Computed values

Compound, Symmetry, System, Theory, Remark, Result
an isolated pair of neutral Ti and Y atoms, -, "lowest electronic state found, head-on collision, by centre-of-mass energy", scalar-relativistic CCSD(T), not checked against measurements, distance of closest approach (at 10 eV) 1.553 Å; distance of closest approach (at 30 eV) 1.324 Å; distance of closest approach (at 100 eV) 1.050 Å; distance of closest approach (at 300 eV) 0.811 Å; distance of closest approach (at 1000 eV) 0.570 Å; distance of closest approach (at 3000 eV) 0.3915 Å
ordered Hf0.5Zr0.5O2, Pc, "H in an interstitial position complexed with H in an interstitial position (H_i–H_i), polar orthorhombic phase, Hf and Zr in alternate (001) planes, charge 0, atom: O with 2 Hf at 2.14 to 2.32 Å and 2 Zr at 2.18 to 2.20 Å, 2.3 Å from the defect", DFT-r2SCAN, -, Bader charge of O (ground state) -1.34 e; change in the Bader charge of O (from the perfect crystal) 0.00 e
α-cristobalite SiO2(101) with 4.9 single silanols per nm², -, "reaction O-H* + SiH2I2 → O-SiHI2* + H2 (first ligand exchange), 1.63 nm² cell", r2SCAN+rVV10, -, length of the new Si-O bond in the product 1.61 Å
In2O3(s), Ia-3, etch reaction 1/2 In2O3(s) + 3 HCl(g) + THF(g) → InCl3(THF)(g) + 1.5 H2O(g), RPBE//r2SCAN+rVV10, only r2SCAN+rVV10 has a lab check's verdict; the last uptake includes an O atom's return to its site, overall reaction energy per atom removed -1.81 eV
the reaction CCOH* → CCO* + H* on Rh(211), -, -, optB88-vdW//rev-vdW-DF2, not checked against measurements, reaction energy (each species adsorbed separately) -0.14 eV
polar Pca2₁ HfO2 with cation-site fractions of 3.12% Gd and 3.12% Nb, -, "zero stress, one Hf30GdNbO64 SQS supercell, coherent switching path through the t-phase", r2SCAN+rVV10, not checked against measurements, "switching barrier 74.2 meV per formula unit; energy of the reversed state relative to the start, with the dopants left in place -2.1 meV per formula unit; spontaneous polarization (half the charge switched along c) 53.9 μC/cm²"
Br2 on clean Co(0001), -, "coverage 1.19 per nm², reacted: split into 2 × Br (on Co), 1 Br-Br bond opened", RPBE, -, shortest bond from adsorbate Br to surface Co 2.51 Å
ZnCl2 on Ni(111), -, -, RPBE//rev-vdW-DF2, "the same calculation in rev-vdW-DF2 missed its lab check; some starts fell apart, so it may be short-lived", "adsorption energy (negative if bound) -0.55 eV; formation energy (against Zn(s), HCl(g) and H2(g)) -1.61 eV"
Si, -, Pt in an interstitial position (Pt_i), DD-RSH-CAM, a lower state may be missing; a further charge may be stable; this method missed its lab check, only stable charge 0.00 e
Ba-In compound BaIn, Cmcm, "cell edges c, a, b in order of increasing length", DFT-r2SCAN, -, lattice constant a 8.246 Å; lattice constant b 12.694 Å; lattice constant c 5.580 Å
amorphous Al2O3 with 7.2 OH/nm², -, "reaction [C2H5O]* + MoO2Cl2 → Cl* + [C2H5O]MoO2Cl at a full inhibitor layer of ethanol (bound by EtOH + OH* → C2H5O* + H2O; 5.4 per nm²), 1.11 nm² supercell", r2SCAN+rVV10, an unconfirmed saddle; one patch of a glass that a learned potential made; the slab has a lower form, Bader charge of the reacting Al atom at the transition state 2.58 e; Bader charge of the reacting O atom at the transition state -1.10 e; Bader charge of the reacting Mo atom at the transition state 2.58 e; Bader charge of the reacting Cl atom at the transition state -0.69 e
gas-phase reaction e + Zr(OH) → Zr⁺ + OH + 2e, -, -, CCSD(T)//ωB97X-D3(BJ), not checked against measurements; an atom's spin-orbit lowering may be too small, thermochemical threshold energy at 0 K 11.92 eV
gas-phase reaction Ru(allyl)2(cod) + NH3 → Ru(allyl)(NH2)(cod) + propene, -, "cod: 1,5-cyclooctadiene", transition-state theory on r2SCAN-D4//PBE0-D3(BJ), not checked against measurements; the barrier from the reactants' complex may be much higher, log10 of the rate per molecule in s⁻¹ under 100 Pa of the co-reactant (200 °C) -12.5; log10 of the rate per molecule in s⁻¹ under 100 Pa of the co-reactant (300 °C) -9.8; log10 of the rate per molecule in s⁻¹ under 100 Pa of the co-reactant (400 °C) -7.9
InGaZnO4, P2/m, "Li on Zn's site, with its cations ordered, net spin 1 μB at charge 0 and 0 μB at charge -1", DFT-r2SCAN, depends on the cell's size, mass-weighted displacement ΔQ between the charge states (0/-1) 0.63 amu^½ Å; largest displacement of an atom between the charge states (0/-1) 0.04 Å
a free-standing (112) film of 8 cation layers cut from tetragonal (P42/nmc) HfO2, -, "indexed on a 3.6 × 3.6 × 5.2 Å cell, with 4 H2O taken up on each face per 36 Å² cell", r2SCAN+rVV10, not checked against measurements; it may have no barrier to the lower form; only metastable, "spacing between cation layers 1 and 2 (counted from the surface, mean of both faces) 1.653 Å; spacing between cation layers 2 and 3 (counted from the surface, mean of both faces) 1.960 Å; spacing between cation layers 3 and 4 (counted from the surface, mean of both faces) 1.756 Å; spacing between cation layers 4 and 5 (counted from the surface, mean of both faces) 1.872 Å"
CH2CHCHCH2* → CH2CHCCH2* + H* on Ir(211), -, -, harmonic transition-state theory on optB88-vdW//rev-vdW-DF2, the same calculation in rev-vdW-DF2 missed its lab check on barriers, "log10 of the forward rate constant in s⁻¹ (200 °C) 3.8; log10 of the forward rate constant in s⁻¹ (300 °C) 5.4; log10 of the forward rate constant in s⁻¹ (400 °C) 6.5; log10 of the backward rate constant in s⁻¹ (300 °C, per site at unit coverages) 7.3; log10 of the reaction probability per collision from the gas (300 °C) 0.0"
otherwise H-covered 4H-SiC(000-1), -, "reaction SiHCl3(g) → SiCl3* + H* (dissociative adsorption) at two neighbouring top atoms (bare C and bare C), 0.98 nm² surface cell", HSE06-D3(BJ)//r2SCAN+rVV10, r2SCAN+rVV10 missed its lab check on barriers; a barrierless path may exist; a spin crossing wasn't calculated, activation barrier (from the adsorbed state) 0.05 eV; transition-state energy (relative to the separated reactants) -0.55 eV; reverse barrier 4.31 eV; overall barrier (largest rise from any state to a later one) 0.05 eV
Ca-Pt-Sn compound CaPtSn, Pnma, "after r2SCAN structural relaxation, unit cell with b < a < c", HSE06 + Boltzmann transport with a constant relaxation time, the same calculation in r2SCAN missed its lab check on Hall coefficients for a constant mean free path; the mean Hall coefficient's sign depends on the scattering that is assumed, ordinary weak-field Hall coefficient at 295 K (negative if electron-like) (field along a) 3.77 ×10⁻¹⁰ m³/C; ordinary weak-field Hall coefficient at 295 K (negative if electron-like) (field along b) -3.14 ×10⁻¹⁰ m³/C; ordinary weak-field Hall coefficient at 295 K (negative if electron-like) (field along c) -0.996 ×10⁻¹⁰ m³/C; ordinary weak-field Hall coefficient at 295 K (negative if electron-like) (averaged over directions) -0.121 ×10⁻¹⁰ m³/C
"(100)-oriented Si0.5Ge0.5 with a bare surface (tilted dimers, p(2×2) superstructure)", -, "surface Si atom (bonded to 3 Ge, and to Cl of the adsorbate; 0.5 Å below the adsorbate-free surface's top heavy atom) beside reacted HCl (split into Cl (on Si) and H (on Ge)), θ = 0.82 nm⁻²", r2SCAN on r2SCAN+rVV10 geometries, one random arrangement of the alloy; other products may be lower, "Bader charge of Si (ground state) 0.93 e; Bader charge of Si (with the core hole, counting its charge) 0.12 e"
H-covered Ge(110) with one adatom bound to each topmost Ge, -, "etch step (*Ge)(*GeH)2GeF + HCl(g) → (*Ge)(*GeH)GeClF + *GeH2 (HCl breaking the Ge-Ge chain bond), 1.36 nm² surface cell", rev-vdW-DF2//r2SCAN+rVV10, not checked against measurements, adsorption energy before reaction (negative if bound) -0.32 eV; reaction energy (from the separated reactants to the product) 0.36 eV
tungsten silicide (WSi2), I4/mmm, "N_Si at the (110) stacking fault, displacement vector 1/4[1-11]", DFT-r2SCAN, -, Bader charge of N (on the site nearest the fault plane) -1.78 e; distance from N to its nearest atom (on the site nearest the fault plane) 1.724 Å; Bader charge of N (far from the fault) -1.84 e; distance from N to its nearest atom (far from the fault) 1.753 Å; relaxation volume (far from the fault) -1.1 Å³
polar Pca2₁ ZrO2 with cation-site fractions of 6.25% La and 6.25% Nb, -, "zero stress, one Zr28La2Nb2O64 SQS supercell, coherent switching path through the t-phase", HSE06 on r2SCAN+rVV10 geometries, not checked against measurements; probably an upper bound, switching barrier 20.6 meV per formula unit
gaseous Al(C2H6Te)Br3 (C2H6Te has SMILES C[Te]C), -, "from the crystal with space group Pbcm, 4 formula units per primitive cell", rev-vdW-DF2, -, dipole moment 6.47 D; lowest harmonic wavenumber 23 cm-1; mean Al-Br bond length 2.291 Å; mean Al-Te bond length 2.735 Å
anatase TiO2, I41/amd, "N substitutional on O (N_O), charge 0, spin 1/2, about C2v symmetry, nucleus: O with 3 Ti at 1.92 to 2.00 Å, 2.52 Å from the atom with the most spin, mean of 2 alike", PBEsol on HSE06 geometries, this charge is never the stable one, isotropic ¹⁷O hyperfine coupling a -0.83 MHz; axial ¹⁷O hyperfine coupling b (A∥ = a + 2b) -3.00 MHz; quadrupole coupling eQVzz/h of ¹⁷O -0.78 MHz; net spin on the atom (in its Voronoi cell) 0.020 electrons